NaSrAs (10-10) (P-62m, hexagonal), 6.7 Å film
functional: PW91
EA: 2.65 eV

face-centered cubic La
functional: DFT-PBEsol
B0: 26 GPa
measured: bulk modulus 23.1 GPa (fcc)

Ga2Al2SiO8 (C2/m)
functional: r2SCAN+D4
theoretical minimum direct energy gap: 4.537 eV

InP, neutral In_P center, 32-atom cell, In-rich
functional: MACE-MPA-0 (machine-learned potential)
formation enthalpy: 1.25 eV